Calculated properties

Nb3Au (space group Pm-3n) / DFT-PBEsol / bulk modulus 201 GPa
rhombohedral CaCuIrZn (space group R3m, No. 160) / MACE-MPA-0 (machine-learned potential) / bulk modulus 63 GPa
orthorhombic HfNb (space group Cmmm, No. 65) / DFT-PBEsol / bulk modulus 142 GPa
monoclinic CHgNP (space group P2_1/m, No. 11) / rVV10 / bulk modulus 19 GPa
tetragonal lithium potassium tungstate (space group I-4, No. 82) / PET-OMat-S (machine-learned potential) / bulk modulus 20 GPa
orthorhombic BeTe2Zn (space group Pmc2_1, No. 26) / DFT-PBEsol / bulk modulus 55 GPa
In2Al2N3Sb (space group Pm) / DFT-PBEsol / bulk modulus 102 GPa
orthorhombic ordered ZrCu2Si1.5Ge0.5 (space group Amm2, No. 38) / DFT-PBEsol (remark: doubtful: it relaxed to a cell whose proportions differ from the given one's by over 8%) / bulk modulus 153 GPa
Pb2Ge3Si3 (space group Amm2) / SevenNet-0 (machine-learned potential) (remark: doubtful: it relaxed to a cell whose proportions differ from the given one's by over 8%) / bulk modulus 52 GPa
MoRh2Al (space group P4/mmm) / DFT-PBEsol / bulk modulus 253 GPa
tetragonal CoNi2Zn3 (space group P4/mmm, No. 123) / PET-OMat-S (machine-learned potential) / bulk modulus 151 GPa
cubic ordered Ta0.5Nb0.5Co3 (space group Fm-3m, No. 225) / vdW-DF-cx / bulk modulus 265 GPa